Computed values

## reaction Ti(N(CH3)2)2Cl2* → Ti(N(CH3)2)2Cl* + Cl* on Al-terminated Al3Ti(110) precovered with 2.9 N(CH3)2 per nm², simulation cell of 1.4 nm² in the surface plane
rev-vdW-DF2 results
remark: the barrier may be too high, as the path starts above the reactants' lowest state; the program warned about an electronic state; the layer rearranges into a higher form than its reference, and a lower one may exist
stretched Ti-Cl bond length in the TS geometry (bond breaking): 3.25 Å
modulus of the imaginary harmonic frequency of the transition structure on a rigid slab: 97 1/cm
net adsorbate charge at the transition state from Bader analysis: -1.86 e
zero-point energy correction to the forward activation energy: 0.04 eV